Simulation summary

Hf3Zr2TaN6 (#156), neutral Hf monovacancy (site 3 of 3), periodic cell with 48 atoms | r2SCAN-L | density of states within about 0.4 eV of the Fermi level 0.252 states/eV per atom
NiBiTe (#156) | r2SCAN | density of states within about 0.4 eV of the Fermi level 0.421 states/eV per atom
Mg6CrNiO8 (P4/mmm), neutral O vacancy (next to 2 Cr and 4 Mg), 32-atom cell | r2SCAN | density of states within about 0.4 eV of the Fermi level 0.094 states/eV per atom | spin polarisation near the Fermi level -34.66 % | net spin moment of the cell 10.71 μB | largest spin moment on one atom 3.147 μB
TaCrGaC (#187), Zr on the Ta site, 1-in-8 replacement | r2SCAN | density of states within about 0.4 eV of the Fermi level 0.402 states/eV per atom | spin polarisation near the Fermi level 24.51 % | net spin moment of the cell 14.77 μB | largest spin moment on one atom 1.989 μB
Ta2NbWSe8 (#25), Bi on the Se site (next to 1 Ta and 2 W), 1-in-16 replacement | HSE06 | density of states within about 0.4 eV of the Fermi level 0.425 states/eV per atom
rhombohedral CaC6 | HISS | density of states within about 0.4 eV of the Fermi level 0.157 states/eV per atom
Ti5Co3 (#193), neutral Ti self-interstitial, periodic cell with 32 atoms | vdW-DF-C09 | density of states within about 0.4 eV of the Fermi level 0.992 states/eV per atom
PtTe (#166), I on the Te site, 1-in-26 replacement | HISS | density of states within about 0.4 eV of the Fermi level 0.342 states/eV per atom
As2Te5 (#12) | LDA | density of states within about 0.4 eV of the Fermi level 0.248 states/eV per atom
Ti3Ta3Ge4 (#5), As on the Ge site (site 2 of 3), 1-in-12 replacement | PBEsol | density of states within about 0.4 eV of the Fermi level 0.390 states/eV per atom
SrRh6GeAs3 (#187), neutral antisite Ge on the As sublattice, periodic cell with 33 atoms | r2SCAN | density of states within about 0.4 eV of the Fermi level 0.437 states/eV per atom
ordered Hf0.5Ti0.5Ge2 (#12), Ta on the Ti site, 1-in-6 replacement | rev-vdW-DF2 | density of states within about 0.4 eV of the Fermi level 0.545 states/eV per atom
Zr4MoIr3 (#139), Co on the Ir site (site 2 of 2), 1-in-12 replacement | r2SCAN+rVV10 | density of states within about 0.4 eV of the Fermi level 0.409 states/eV per atom | spin polarisation near the Fermi level 10.56 % | net spin moment of the cell 1.893 μB | largest spin moment on one atom 1.750 μB
ScTa5Nb10C8 (#8), long dopant–dopant distance | r2SCAN-L | density of states within about 0.4 eV of the Fermi level 0.479 states/eV per atom
Ti2V3W (#166) | r2SCAN+SOC | density of states within about 0.4 eV of the Fermi level 1.636 states/eV per atom
Ba2Mg3AlGe4 (#115), As on the Ge site (site 1 of 3), with 25% arsenic | sX-LDA | density of states within about 0.4 eV of the Fermi level 0.206 states/eV per atom
Ba2Mg4Sn3Ge (#21), Cd on the Mg site (site 3 of 3), 1-in-12 replacement | HSE06 | density of states within about 0.4 eV of the Fermi level 0.219 states/eV per atom
MoP (P-6m2), F substituting for P, 25% F | r2SCAN | density of states within about 0.4 eV of the Fermi level 0.486 states/eV per atom
La3Pt2Ge4 (#12), Lu on the La site (site 2 of 2), with 16.7% lutetium | MVS | density of states within about 0.4 eV of the Fermi level 0.429 states/eV per atom
YSc2ZrSb2 (#107) | PBEsol | density of states within about 0.4 eV of the Fermi level 1.043 states/eV per atom
rock-salt ZrC, Cd on the Zr site, 1-in-16 replacement | PBEsol | density of states within about 0.4 eV of the Fermi level 0.248 states/eV per atom
L12 VCo3, Ge on the vanadium site, 1-in-8 replacement | r2SCAN | density of states within about 0.4 eV of the Fermi level 0.828 states/eV per atom
Nb13Rh3 (#38) | BLYP | density of states within about 0.4 eV of the Fermi level 0.869 states/eV per atom
MgYCu (#189) | HSE06 | density of states within about 0.4 eV of the Fermi level 0.697 states/eV per atom | shear modulus (Hill average) 19.81 GPa | Young's modulus (Hill average) 53.41 GPa | elastic constant C11 81.36 GPa | elastic constant C12 39.78 GPa | elastic constant C13 53.58 GPa
RuIrCu2Al8 (C222), Zn substituting for Al (next to 11 Al, 2 Cu, 1 Ir and 1 Ru), 1 in 24 | PBEsol | density of states within about 0.4 eV of the Fermi level 0.381 states/eV per atom
YAgSi (#62) | HSE06 | density of states within about 0.4 eV of the Fermi level 0.136 states/eV per atom
Ti3Ge (#139), Bi on the Ge site, 1-in-9 replacement | HISS | density of states within about 0.4 eV of the Fermi level 0.597 states/eV per atom
Sc3Zn2Ga (#164) | r2SCAN+D3(BJ) | density of states within about 0.4 eV of the Fermi level 0.628 states/eV per atom
Y2MnPt3Si4 (P-4m2), Mo substituting for Mn, 1 in 4 | LDA | density of states within about 0.4 eV of the Fermi level 0.483 states/eV per atom | spin polarisation near the Fermi level -10.60 % | net spin moment of the cell 8.235 μB | largest spin moment on one atom 2.830 μB
Nb2AsP (Cm) | LDA | density of states within about 0.4 eV of the Fermi level 0.296 states/eV per atom
Mo7CrN8 (#156), F on the N site (site 4 of 4), with 12.5% fluorine | r2SCAN | density of states within about 0.4 eV of the Fermi level 0.428 states/eV per atom
Hf8C3N3 (#2), neutral Hf monovacancy (site 2 of 5), periodic cell with 28 atoms | HSE06 | density of states within about 0.4 eV of the Fermi level 0.299 states/eV per atom